Simulation summary

dissociation of adsorbed CH2CHCHCH2 into CH2CHCHCH* and H* on Al-terminated θ-CuAl2(001)
functional: optB88-vdW//rev-vdW-DF2
remark: the same calculation in rev-vdW-DF2 missed its lab check
energy barrier for the surface reaction from the adsorbed initial state: 1.72 eV
saddle-point energy with respect to the gaseous reactant: -0.18 eV

formation of Al(CH3CH(CH2)CH3)(Me-amd)* and CH3CH(CH2)CH3* from the surface-bound amidinate complex Al(CH3CH(CH2)CH3)2(Me-amd) on the Al/Rh-terminated (110) facet of RhAl, Me-amd: N,N'-dimethylacetamidinate
functional: r2SCAN+rVV10//rev-vdW-DF2
remark: the same calculation in rev-vdW-DF2 missed its lab check
energy barrier for the surface reaction from the adsorbed initial state: 0.38 eV
saddle-point energy with respect to the gaseous reactant: -1.96 eV